Simulation summary

Q: What does transition-state theory on optB88-vdW//r2SCAN+rVV10 give for the reaction MoOCl(μ-O)* + H2 → MoHCl(OH)(μ-O)* on Si(100)-(2×1), with one H on each dimer atom, carrying the product of Si-H* + MoO2Cl2 → Si-MoO2Cl* + HCl (with one of its O inserted into a bond of the surface) (1.18 nm² cell, gas at 10 Pa) (remark: not checked against measurements; a barrierless path may exist; a spin crossing wasn't calculated; a structure isn't fully relaxed; its electronic state is in doubt; the path runs on past a lower product; the path was followed in a higher electronic state; the precursor's own reaction is doubtful; the product can fall back, so it assumes a further step that takes 1 s)?
A: The log10 of the net rate per site in s⁻¹ at 150 °C, for this reaction in the absence of competing ones is -11.9, the log10 of the net rate per site in s⁻¹ at 250 °C, for this reaction in the absence of competing ones is -11.5, the log10 of the net rate per site in s⁻¹ at 350 °C, for this reaction in the absence of competing ones is -11.2 and the log10 of the net rate per site in s⁻¹ at 450 °C, for this reaction in the absence of competing ones is -10.9.

Q: What does transition-state theory on optB88-vdW//r2SCAN+rVV10 give for the reaction Hf(MeCp)2Me2 → Hf(MeCp)2Me* + Me* (Hf(MeCp)2Me2 = dimethylbis(methylcyclopentadienyl)hafnium) on bare molybdenum(110) (1.12 nm² cell, gas at 10 Pa) (remark: r2SCAN+rVV10 missed its lab check on sticking probabilities; crowded by its periodic images; from a constrained structure, not a true saddle; other bonds change too; the adsorbed molecule has a nearly broken bond; the product can fall back, so it assumes a further step that takes 1 s; with estimated vibrations)?
A: The log10 of the net rate per site in s⁻¹ at 150 °C, for this reaction in the absence of competing ones is 4.1, the log10 of the net rate per site in s⁻¹ at 250 °C, for this reaction in the absence of competing ones is 3.7, the log10 of the net rate per site in s⁻¹ at 350 °C, for this reaction in the absence of competing ones is 3.2 and the log10 of the net rate per site in s⁻¹ at 450 °C, for this reaction in the absence of competing ones is 1.2.

Task: estimate the transition-state theory on r2SCAN+rVV10 result for the reaction O-H* + HfCpCl3 → O-Hf(C5H5)Cl2* + HCl (HfCpCl3 = trichloro(cyclopentadienyl)hafnium) at a full inhibitor layer of acetic acid (bound by AcOH + OH* → C2H3O2* + H2O; 6.7 per nm²), less one molecule per cell, on a-HfO₂ with a surface OH coverage of 6.7 per nm² (1.19 nm² cell, gas at 10 Pa) (remark: not checked against measurements; a surface atom is drawn up, over an unknown barrier; from a constrained structure, not a true saddle; one patch of a glass that a learned potential made; with estimated vibrations).
Answer: log10 of the net rate per site in s⁻¹ at 150 °C, for this reaction in the absence of competing ones -16.6, log10 of the net rate per site in s⁻¹ at 250 °C, for this reaction in the absence of competing ones -13.9 and log10 of the net rate per site in s⁻¹ at 350 °C, for this reaction in the absence of competing ones -12.1

Q: What does transition-state theory on rev-vdW-DF2//r2SCAN+rVV10 give for the reaction O-H* + Ru(EtCp)2 → O-Ru(EtCp)* + EtCpH (Ru(EtCp)2 = bis(ethylcyclopentadienyl)ruthenium) at a full inhibitor layer of 2,2,6,6-tetramethyl-3,5-heptanedione (enol) (bound by Hthd + OH* → C11H19O2* + H2O; 1.4 per nm²) on a-SiO₂ with a surface OH coverage of 4.1 per nm² (1.45 nm² cell, gas at 10 Pa) (remark: not checked against measurements; one patch of a glass that a learned potential made; the reference layer relaxed to a lower form; the slab has a lower form; with estimated vibrations)?
A: The log10 of the net rate per site in s⁻¹ at 150 °C, for this reaction in the absence of competing ones is -33.0 and the log10 of the net rate per site in s⁻¹ at 250 °C, for this reaction in the absence of competing ones is -27.3.